First-principles data

Within DFT-r2SCAN, Bi6Ti3WO18 [P1] is found to have a hydrostatic pressure coefficient of the energy gap of -79.9 meV/GPa, a calculated band gap volume deformation potential of 5.75 eV, a calculated direct band gap deformation potential ∂E_g,dir/∂ln V of 4.58 eV and a bulk modulus of 72.0 GPa.
Ho3Cu3Sb4 [I-43d] was studied in DFT-r2SCAN (remark: 4f levels left out), where its hydrostatic pressure coefficient of the energy gap equals -0.9 meV/GPa, its calculated band gap volume deformation potential equals 0.08 eV, its calculated direct band gap deformation potential ∂E_g,dir/∂ln V equals -0.63 eV and its bulk modulus equals 85.2 GPa.
Within DFT-r2SCAN, Mg2SnO4 [Pbam] is found to have a hydrostatic pressure coefficient of the energy gap of 53.0 meV/GPa, a calculated band gap volume deformation potential of -7.90 eV, a calculated direct band gap deformation potential ∂E_g,dir/∂ln V of -7.90 eV and a bulk modulus of 149 GPa.
LiInSiO4 olivine was studied in DFT-r2SCAN, where its hydrostatic pressure coefficient of the energy gap equals 55.1 meV/GPa, its calculated band gap volume deformation potential equals -6.19 eV, its calculated direct band gap deformation potential ∂E_g,dir/∂ln V equals -6.26 eV and its bulk modulus equals 112 GPa.
Within r²SCAN+rVV10, Ba5TeS4 [C2/m] is found to have a hydrostatic pressure coefficient of the energy gap of -51.6 meV/GPa, a calculated band gap volume deformation potential of 2.18 eV, a calculated direct band gap deformation potential ∂E_g,dir/∂ln V of 2.11 eV and a bulk modulus of 42.2 GPa.
AlSeCl7 [P1] was studied in r²SCAN+rVV10, where its hydrostatic pressure coefficient of the energy gap equals 46.3 meV/GPa, its calculated band gap volume deformation potential equals -0.59 eV, its calculated direct band gap deformation potential ∂E_g,dir/∂ln V equals -0.59 eV and its bulk modulus equals 12.7 GPa.
Within r²SCAN+rVV10, Ba4HfAs4 [P42/nmc] is found to have a hydrostatic pressure coefficient of the energy gap of -26.7 meV/GPa, a calculated band gap volume deformation potential of 1.08 eV, a calculated direct band gap deformation potential ∂E_g,dir/∂ln V of 1.13 eV and a bulk modulus of 40.4 GPa.
AgPtF6 [C2/m] was studied in DFT-r2SCAN, where its hydrostatic pressure coefficient of the energy gap equals 69.9 meV/GPa, its calculated band gap volume deformation potential equals -1.91 eV, its calculated direct band gap deformation potential ∂E_g,dir/∂ln V equals -2.39 eV, its d(log moment)/d(log volume) equals 0.07 and its bulk modulus equals 27.3 GPa.
Within DFT-r2SCAN, Mg7(HAsO4)4(AsO4)2 [P-1] is found to have a hydrostatic pressure coefficient of the energy gap of 44.1 meV/GPa, a calculated band gap volume deformation potential of -4.13 eV, a calculated direct band gap deformation potential ∂E_g,dir/∂ln V of -4.47 eV and a bulk modulus of 93.6 GPa.
Within r²SCAN+rVV10, BaS3 [Aea2] is found to have a hydrostatic pressure coefficient of the energy gap of -27.8 meV/GPa, a calculated band gap volume deformation potential of 0.86 eV, a calculated direct band gap deformation potential ∂E_g,dir/∂ln V of 0.86 eV and a bulk modulus of 30.8 GPa.
Sc4In2O9 [P-3c1] was studied in DFT-r2SCAN, where its hydrostatic pressure coefficient of the energy gap equals 29.2 meV/GPa, its calculated band gap volume deformation potential equals -5.36 eV, its calculated direct band gap deformation potential ∂E_g,dir/∂ln V equals -5.36 eV and its bulk modulus equals 184 GPa.
Within r²SCAN+rVV10, C14H14CuN8O12 [P-1] is found to have a hydrostatic pressure coefficient of the energy gap of 178 meV/GPa, a calculated band gap volume deformation potential of -3.64 eV, a calculated direct band gap deformation potential ∂E_g,dir/∂ln V of -3.61 eV and a bulk modulus of 20.4 GPa.
Within r²SCAN+rVV10, C3H8O6P2Zn [P21/c] is found to have a hydrostatic pressure coefficient of the energy gap of 78.7 meV/GPa, a calculated band gap volume deformation potential of -1.90 eV, a calculated direct band gap deformation potential ∂E_g,dir/∂ln V of -1.60 eV and a bulk modulus of 24.1 GPa.
Within r²SCAN+rVV10, C8H20Br2N2 [P21/c] is found to have a hydrostatic pressure coefficient of the energy gap of 193 meV/GPa, a calculated band gap volume deformation potential of -3.42 eV, a calculated direct band gap deformation potential ∂E_g,dir/∂ln V of -3.67 eV and a bulk modulus of 17.7 GPa.
Within DFT-r2SCAN, IrAsSe [P213] is found to have a hydrostatic pressure coefficient of the energy gap of -11.9 meV/GPa, a calculated band gap volume deformation potential of 1.99 eV, a calculated direct band gap deformation potential ∂E_g,dir/∂ln V of -2.34 eV and a bulk modulus of 168 GPa.
CoFe2F8 [I-42m] was studied in r²SCAN+U, where its hydrostatic pressure coefficient of the energy gap equals -33.9 meV/GPa, its calculated band gap volume deformation potential equals 3.70 eV, its calculated direct band gap deformation potential ∂E_g,dir/∂ln V equals 3.71 eV, its d(log moment)/d(log volume) equals 0.06 and its bulk modulus equals 109 GPa.
Within DFT-r2SCAN, Cs3AsO4 [Pnma] is found to have a hydrostatic pressure coefficient of the energy gap of 132 meV/GPa, a calculated band gap volume deformation potential of -4.04 eV, a calculated direct band gap deformation potential ∂E_g,dir/∂ln V of -4.04 eV and a bulk modulus of 30.6 GPa.
Ge3Te2Se [P3m1] was studied in r²SCAN+rVV10, where its hydrostatic pressure coefficient of the energy gap equals -13.9 meV/GPa, its calculated band gap volume deformation potential equals 0.48 eV, its calculated direct band gap deformation potential ∂E_g,dir/∂ln V equals 3.54 eV and its bulk modulus equals 34.6 GPa.
Within DFT-r2SCAN, CaTeO3 [P21/c] is found to have a hydrostatic pressure coefficient of the energy gap of -259 meV/GPa, a calculated band gap volume deformation potential of 6.40 eV, a calculated direct band gap deformation potential ∂E_g,dir/∂ln V of 6.40 eV and a bulk modulus of 24.7 GPa.
Within DFT-r2SCAN, Sr2Cu(BO3)2 [C2/m] is found to have a hydrostatic pressure coefficient of the energy gap of 21.8 meV/GPa, a calculated band gap volume deformation potential of -1.32 eV, a calculated direct band gap deformation potential ∂E_g,dir/∂ln V of -1.22 eV, a d(log moment)/d(log volume) of 0.04 and a bulk modulus of 60.5 GPa.
Within r²SCAN+rVV10, AsOF [Cc] is found to have a hydrostatic pressure coefficient of the energy gap of -39.4 meV/GPa, a calculated band gap volume deformation potential of 0.61 eV, a calculated direct band gap deformation potential ∂E_g,dir/∂ln V of 0.76 eV and a bulk modulus of 15.5 GPa.
Experimentally, ZrMo2O8 (ε) has a bulk modulus of 74 GPa. ZrMo2O8 [P-3m1] was studied in r²SCAN+rVV10, where its hydrostatic pressure coefficient of the energy gap equals -9.7 meV/GPa, its calculated band gap volume deformation potential equals 0.05 eV, its calculated direct band gap deformation potential ∂E_g,dir/∂ln V equals 0.22 eV and its bulk modulus equals 5.3 GPa.
Within DFT-r2SCAN, YBiO3 [C2/m] is found to have a hydrostatic pressure coefficient of the energy gap of -42.0 meV/GPa, a calculated band gap volume deformation potential of 3.23 eV and a bulk modulus of 76.9 GPa.
AgGaSnTe4 [I-4] was studied in r²SCAN+rVV10, where its hydrostatic pressure coefficient of the energy gap equals -119 meV/GPa, its calculated band gap volume deformation potential equals 3.57 eV, its calculated direct band gap deformation potential ∂E_g,dir/∂ln V equals -0.75 eV and its bulk modulus equals 30.1 GPa.
NiMn4O8 [C2/m] was studied in r²SCAN+U, where its hydrostatic pressure coefficient of the energy gap equals -29.2 meV/GPa, its calculated band gap volume deformation potential equals 2.60 eV, its calculated direct band gap deformation potential ∂E_g,dir/∂ln V equals 1.40 eV, its d(log moment)/d(log volume) equals 0.22 and its bulk modulus equals 88.9 GPa.
Within DFT-r2SCAN, Zr3Ni3Bi4 [I-43d] is found to have a hydrostatic pressure coefficient of the energy gap of 2.6 meV/GPa, a calculated band gap volume deformation potential of -0.29 eV, a calculated direct band gap deformation potential ∂E_g,dir/∂ln V of -1.18 eV and a bulk modulus of 113 GPa.
Within DFT-r2SCAN, SrCa2RhO5 [Immm] is found to have a hydrostatic pressure coefficient of the energy gap of -0.7 meV/GPa, a calculated band gap volume deformation potential of 0.09 eV, a calculated direct band gap deformation potential ∂E_g,dir/∂ln V of 0.08 eV, a d(log moment)/d(log volume) of 1.08 and a bulk modulus of 134 GPa.
AlVO4 [Pnc2] was studied in DFT-r2SCAN, where its hydrostatic pressure coefficient of the energy gap equals -3.0 meV/GPa, its calculated band gap volume deformation potential equals 0.64 eV, its calculated direct band gap deformation potential ∂E_g,dir/∂ln V equals -0.32 eV and its bulk modulus equals 213 GPa.
Within r²SCAN+rVV10, BaAu2Te2 [I41/amd] is found to have a hydrostatic pressure coefficient of the energy gap of -123 meV/GPa, a calculated band gap volume deformation potential of 3.30 eV, a calculated direct band gap deformation potential ∂E_g,dir/∂ln V of 3.30 eV and a bulk modulus of 26.8 GPa.
tetragonal chalcocite (Cu2S) was studied in DFT-r2SCAN, where its hydrostatic pressure coefficient of the energy gap equals 30.0 meV/GPa, its calculated band gap volume deformation potential equals -3.05 eV, its calculated direct band gap deformation potential ∂E_g,dir/∂ln V equals -4.05 eV and its bulk modulus equals 102 GPa.
Within DFT-r2SCAN, Ca3Si3O8(OH)2 [P-1] is found to have a hydrostatic pressure coefficient of the energy gap of 43.8 meV/GPa, a calculated band gap volume deformation potential of -3.50 eV, a calculated direct band gap deformation potential ∂E_g,dir/∂ln V of -2.99 eV and a bulk modulus of 79.8 GPa.
Ba2AlTaS6 [R-3m] was studied in DFT-r2SCAN, where its hydrostatic pressure coefficient of the energy gap equals -30.8 meV/GPa, its calculated band gap volume deformation potential equals 1.91 eV, its calculated direct band gap deformation potential ∂E_g,dir/∂ln V equals 1.91 eV and its bulk modulus equals 61.8 GPa.